compound  symmetry  system  functional  remark  result
monoclinic HfO2  P21/c  Sn on Hf's site next to a vacancy of O, on the O site with 3 Hf neighbours at a mean 2.08 Å, net spin 0 μB at charge +2 and 1 μB at charge +1, in a metastable form at charge +1  HSE06 hybrid DFT  one charge is never the lowest (negative U); the host also self-traps holes; such barriers missed their lab check, and real ones can be far lower  classical capture barrier from the configuration-coordinate curves (hole capture at charge +1) 0.71 eV; Marcus capture barrier (hole capture at charge +1) 0.55 eV
CuAl2 (copper dialuminide)  I4/mcm  point defect Ru_Cu  r2SCAN meta-GGA  -  Bader charge of Ru -4.17 e; magnetic moment of Ru 0.0 μB; relaxation volume 3.9 Å³; shortest Ru-Cu distance 2.51 Å; shortest Ru-Al distance 2.53 Å
individual Re atom on free-standing graphene with a pore-6 defect (six atoms of one ring removed), its 6 edge atoms each decorated with a single H  -  -  HSE06+rVV10 on r²SCAN+rVV10 geometries  the same calculation in r2SCAN+rVV10 missed its lab check; a second code binds it more weakly; a lower state that displaces an atom of the sheet isn't counted  binding energy (at its deepest site, against the free atom, positive if bound) 0.55 eV
VSi2 (vanadium disilicide)  P6222  (10-10)-oriented surface, outer planes as cut: Si2/Si/V2/Si at depths of 0.0/0.6/1.3/2.0 Å  optB88-vdW//rev-vdW-DF2  not checked against measurements  surface energy (at mid-range chemical potentials) 2.0 J/m2
amorphous In2O3  -  In atom (bonded to 5 O at 2.04 to 2.36 Å), defect-free, quenched sample 1  HSE06 on r²SCAN geometries  such values missed their lab check, which had only other elements; a learned potential made the glass  quadrupole coupling C_Q of ¹¹⁵In -299 MHz
hydrogen interstitial defect in a-In-Zn-O, In/Zn = 1/2  -  mean over sites  HSE06 hybrid DFT  a learned potential made the glass; not checked against measurements; some of its traps are shallow in r2SCAN, and may ionise in a larger cell  energy as a hydroxyl beside two trapped electrons less that as a hydride (charge -1) -0.27 eV
Al,Ce-codoped polar orthorhombic (Pca2_1) HfO2 with Al on 6.25% and Ce on 3.12% of the cation sites and compensating vacancies on 1.56% of the O sites  -  stress-free, one quasi-random Hf29Al2CeO63 cell, uniform polarization reversal with oxygen crossing the cation planes, through Pbcm  DFT-LDA  not checked against measurements; includes an atom's hop to another site  switching barrier 155.3 meV per formula unit; energy of the reversed state relative to the start, with the dopants left in place 16.9 meV per formula unit; spontaneous polarization (half the charge switched along c) 75.7 μC/cm²
heavily yttrium-doped ZnO (P63mc, 6.25% of the zinc replaced, 2.6×10²¹ dopant atoms/cm³)  -  periodic array of neutral dopants, at the undoped r2SCAN lattice, no spin-orbit coupling  r2SCAN meta-GGA  the same calculation in HSE06 missed its lab check  rise of the absorption edge (undoped host with as many electrons in rigid bands) 1.998 eV; optical effective mass (undoped host with as many electrons in rigid bands) 0.584 m_e; unscreened plasma energy (undoped host with as many electrons in rigid bands) 2.50 eV